ordered WTe₀.₂₅Se₁.₇₅, 2D sheet; LDA; mixing energy relative to isostructural WTe₂ and WSe₂ sheets -4.002 meV per atom
AgCdAsS3 [Cc]; PET-OMat-S (machine-learned potential); polycrystalline shear modulus in the Voigt-Reuss-Hill approximation 13.68 GPa; E_VRH 35.12 GPa; highest Gamma-point phonon wavenumber of the calculated cell 359.1 cm⁻¹; Poisson's ratio (Hill) 0.284; longitudinal sound velocity v_l (polycrystalline) 3.144 km/s; transverse wave speed c_T in a polycrystalline solid 1.728 km/s
Ba₂SrHf₂TiO₉ [Cmmm]; MACE-MPA-0 (machine-learned potential); polycrystalline shear modulus in the Voigt-Reuss-Hill approximation 97.51 GPa; E_VRH 243.8 GPa; highest Gamma-point phonon wavenumber of the calculated cell 770.5 cm⁻¹; Poisson's ratio (Hill) 0.250; longitudinal sound velocity v_l (polycrystalline) 6.380 km/s; transverse wave speed c_T in a polycrystalline solid 3.683 km/s
orthorhombic bismuth triselenide, (100) surface plane, 17.5-Å-thick slab; optB86b-vdW; computed E_g^dir 1.009 eV; vs lab value: bulk Bi2Se3 (tetradymite type, R-3m): band gap = 0.28 eV
MnGe [P213], (001) surface, 9.5 Å film; r2SCAN; density of electronic states g(E) within roughly 0.2 eV on either side of the Fermi level 0.532 states/eV per atom; electron spin polarization in an energy window around E_F -16.99 %; largest on-site spin moment 3.560 Bohr magnetons
yttrium scandate [R3c]; PBE (remark: doubtful); average nearest-neighbor distance 2.112 Å; c-axis lattice parameter 14.55 Å
Si2GeSn [R3m], (11-20) surface, 4.1 Å film, hydrogen-capped; PBEsol; EA 3.13 eV
TiMoSi₂ [Pmn2₁], (100) surface plane, 7.9-Å-thick slab; r²SCAN+rVV10; density of electronic states g(E) within roughly 0.2 eV on either side of the Fermi level 0.658 states/eV per atom
nickel monosilicide [Pmmn], (010) surface plane, 4.9-Å-thick slab; LDA (VWN) (remark: doubtful: it includes the strain energy of another functional's geometry); E_surf 2.07 J/m^2
Li2BaMgP2O8 [P-3], Ge substituting for P, 1 in 6; PBEsol; total magnetization of the cell 1 Bohr magnetons; largest on-site spin moment 0.361 Bohr magnetons
alpha-quartz germanium oxide, (0001) surface plane, 7.5-Å-thick slab; r2SCAN; EA 5.14 eV
W3GeSi5 [Fmm2], neutral O interstitial, 27-atom cell; r2SCAN; largest displacement magnitude among host-lattice atoms 0.276 Å
Zn₃Si₂GeN₆ [P31m]; PBE; elastic modulus C44 69.99 GPa; Poisson's ratio (Hill) 0.271; longitudinal sound velocity v_l (polycrystalline) 7.317 km/s; transverse wave speed c_T in a polycrystalline solid 4.100 km/s; Debye temperature Θ_D from the average sound velocity 608.0 K
CaZrAl2Pb2 [I4mm], (100) surface, 8.5 Å film; PET-MAD-S 1.6 (machine-learned potential); E_surf 0.91 J/m^2
ordered MgTe₀.₂₅Se₀.₇₅ [R3m], (112̄0) surface plane, 10.8-Å-thick slab; PBEsol; EA 3.54 eV
ordered MoS₁.₅Se₀.₅ [Cm], 2D sheet, number of layers: 1; r2SCAN (remark: doubtful); EA 4.06 eV